DFT results

* Cs3La3Te5S (Cm): GGA-PBEsol mean electronic relative permittivity 6.110, long-wavelength refractive index (mean over directions) 2.472